Nb2Rh5Ga (No. 55) was studied in DFT-r2SCAN, where its R(450 nm) equals 62 %, its R(550 nm) equals 60 %, its R(633 nm) equals 59 % and its R(650 nm) equals 59 %.

Ag3AlSn (No. 11) was studied in DFT-r2SCAN, where its R(450 nm) equals 69 %, its R(550 nm) equals 74 %, its R(633 nm) equals 75 % and its R(650 nm) equals 75 %.

Ca3ScPt4 (No. 123) was studied in DFT-r2SCAN, where its R(450 nm) equals 53 %, its R(550 nm) equals 68 %, its R(633 nm) equals 74 % and its R(650 nm) equals 74 %.

CoRhZnSn (No. 216) was studied in DFT-r2SCAN, where its R(450 nm) equals 45 %, its R(550 nm) equals 54 %, its R(633 nm) equals 56 % and its R(650 nm) equals 57 %.

La3RhIn3Pb2 (No. 189) was studied in DFT-r2SCAN, where its R(450 nm) equals 53 %, its R(550 nm) equals 48 %, its R(633 nm) equals 51 % and its R(650 nm) equals 52 %.

Within DFT-r2SCAN, ScHfIr (No. 62) is found to have a R(450 nm) of 43 %, a R(550 nm) of 47 %, a R(633 nm) of 47 % and a R(650 nm) of 47 %.

Within DFT-r2SCAN, Y2Zn12Al5 (No. 166) is found to have a R(450 nm) of 71 %, a R(550 nm) of 70 %, a R(633 nm) of 69 % and a R(650 nm) of 69 %.

Within DFT-r2SCAN, Mg2Pd3Ag3 (No. 47) is found to have a R(450 nm) of 57 %, a R(550 nm) of 63 %, a R(633 nm) of 65 % and a R(650 nm) of 65 %.

MnNiCu2 (No. 119) was studied in DFT-r2SCAN, where its R(450 nm) equals 53 %, its R(550 nm) equals 57 %, its R(633 nm) equals 55 % and its R(650 nm) equals 56 %.

Within DFT-r2SCAN, Mg3Rh2Cu3 (No. 47) is found to have a R(450 nm) of 54 %, a R(550 nm) of 56 %, a R(633 nm) of 62 % and a R(650 nm) of 63 %.

Sc6SbS4 (No. 63) was studied in DFT-r2SCAN, where its R(450 nm) equals 31 %, its R(550 nm) equals 52 %, its R(633 nm) equals 60 % and its R(650 nm) equals 62 %.

Within DFT-r2SCAN, Ca3Pd2Pt (P4/mmm) is found to have a R(450 nm) of 50 %, a R(550 nm) of 68 %, a R(633 nm) of 75 % and a R(650 nm) of 75 %.

Within DFT-r2SCAN, Ho2PdGe6 (No. 38) is found to have a R(450 nm) of 56 %, a R(550 nm) of 60 %, a R(633 nm) of 61 % and a R(650 nm) of 61 %.

Within DFT-r2SCAN, Ca2IrInC (No. 123) is found to have a R(450 nm) of 54 %, a R(550 nm) of 53 %, a R(633 nm) of 51 % and a R(650 nm) of 51 %.

Ca2Pd2Ga3 (C2/m) was studied in DFT-r2SCAN, where its R(450 nm) equals 51 %, its R(550 nm) equals 56 %, its R(633 nm) equals 55 % and its R(650 nm) equals 55 %.

CaRu4As12 (No. 204) was studied in DFT-r2SCAN, where its R(450 nm) equals 47 %, its R(550 nm) equals 48 %, its R(633 nm) equals 43 % and its R(650 nm) equals 42 %.

Within DFT-r2SCAN, Ag8Zn2In (No. 12) is found to have a R(450 nm) of 67 %, a R(550 nm) of 74 %, a R(633 nm) of 86 % and a R(650 nm) of 87 %.

ScInO (No. 166) was studied in DFT-r2SCAN, where its R(450 nm) equals 62 %, its R(550 nm) equals 55 %, its R(633 nm) equals 56 % and its R(650 nm) equals 58 %.

Within DFT-r2SCAN, Ti2Ir (No. 139) is found to have a R(450 nm) of 56 %, a R(550 nm) of 61 %, a R(633 nm) of 57 % and a R(650 nm) of 57 %.

Within DFT-r2SCAN, NiAuGe2 (No. 164) is found to have a R(450 nm) of 51 %, a R(550 nm) of 62 %, a R(633 nm) of 64 % and a R(650 nm) of 65 %.

Ir2TiAl (No. 139) was studied in DFT-r2SCAN, where its R(450 nm) equals 55 %, its R(550 nm) equals 49 %, its R(633 nm) equals 46 % and its R(650 nm) equals 46 %.

Cu5Zn4Al (P4/mmm) was studied in DFT-r2SCAN, where its R(450 nm) equals 56 %, its R(550 nm) equals 49 %, its R(633 nm) equals 69 % and its R(650 nm) equals 78 %.

TiV4W3 (No. 123) was studied in DFT-r2SCAN, where its R(450 nm) equals 54 %, its R(550 nm) equals 53 %, its R(633 nm) equals 55 % and its R(650 nm) equals 55 %.

Within DFT-r2SCAN, Ca6AgZn (No. 139) is found to have a R(450 nm) of 48 %, a R(550 nm) of 74 %, a R(633 nm) of 79 % and a R(650 nm) of 80 %.